| crystal | space group | case | theory | remark | result |
|---|---|---|---|---|---|
| MoW3 | Fm-3m | - | r2SCAN meta-GGA | doubtful | near-Fermi-level density of states (DOS, window half-width ≈ 0.4 eV) 0.523 states/eV per atom |
| Co4Rh3Ru5 | P3m1 | Cu-for-Co substitution (next to 6 Co, 3 Rh and 3 Ru), 25% Cu | HSE06 hybrid DFT | - | near-Fermi-level density of states (DOS, window half-width ≈ 0.4 eV) 0.602 states/eV per atom; spin polarization near EF -0.95 %; total spin moment ms of the cell 7.875 Bohr magnetons; largest local spin magnetic moment μ_spin 2.312 Bohr magnetons |
| SnMoTe4 | P-6m2 | neutral H interstitial, 24-atom cell | r2SCAN meta-GGA | - | near-Fermi-level density of states (DOS, window half-width ≈ 0.4 eV) 0.344 states/eV per atom |
| CoRhSr2Si2 | P-4m2 | Pb-for-Si substitution, 12.5% Pb | TASK | - | near-Fermi-level density of states (DOS, window half-width ≈ 0.4 eV) 0.500 states/eV per atom |
| AgMgCa4 | P4/mmm | In-for-Mg substitution, 11.1% In | r2SCAN meta-GGA | - | near-Fermi-level density of states (DOS, window half-width ≈ 0.4 eV) 0.825 states/eV per atom |
| Rh4Cr3 | C2/m | - | HISS | - | near-Fermi-level density of states (DOS, window half-width ≈ 0.4 eV) 0.691 states/eV per atom |
| Sn4Rh3 | R-3m | Co-for-Rh substitution (next to 2 Rh and 6 Sn), 1 in 12 | r2SCAN meta-GGA | - | near-Fermi-level density of states (DOS, window half-width ≈ 0.4 eV) 0.484 states/eV per atom |
| Ga2Rh3Ca | P6/mmm | neutral Ga monovacancy, 36-atom cell | DFT (PBEsol) | - | near-Fermi-level density of states (DOS, window half-width ≈ 0.4 eV) 0.650 states/eV per atom |
| AgTi2 | I4/mmm | Pb-for-Ag substitution, 1 in 9 | DFT (PBEsol) | - | near-Fermi-level density of states (DOS, window half-width ≈ 0.4 eV) 0.854 states/eV per atom |
| Pt4TaHf3Si4 | Pm | - | r2SCAN+SOC | - | near-Fermi-level density of states (DOS, window half-width ≈ 0.4 eV) 0.363 states/eV per atom; E_mix (ref. HfPtSi and TaPtSi, both Pnma) 5.445 meV atom⁻¹ |
| Ir2AuZn4 | Cmmm | - | DFT (PBEsol) | - | near-Fermi-level density of states (DOS, window half-width ≈ 0.4 eV) 0.310 states/eV per atom |
| Au4Ti | C2/m | Ni-for-Au substitution, 1 in 24 | r2SCAN+rVV10 | - | near-Fermi-level density of states (DOS, window half-width ≈ 0.4 eV) 0.512 states/eV per atom |
| Ni2CoSb | P4/mmm | - | SG4 | - | near-Fermi-level density of states (DOS, window half-width ≈ 0.4 eV) 0.900 states/eV per atom |
| RhOsSr2O6 | R-3 | - | WC | - | near-Fermi-level density of states (DOS, window half-width ≈ 0.4 eV) 0.383 states/eV per atom; spin polarization near EF 25.11 %; largest local spin magnetic moment μ_spin 1.506 Bohr magnetons |
| Au3BaSi | I4mm | - | DFT (PBEsol) | - | near-Fermi-level density of states (DOS, window half-width ≈ 0.4 eV) 0.416 states/eV per atom |
| CoFeZr4 | I422 | Hf-for-Zr substitution, 1 in 16 | optB88-vdW | - | near-Fermi-level density of states (DOS, window half-width ≈ 0.4 eV) 1.054 states/eV per atom |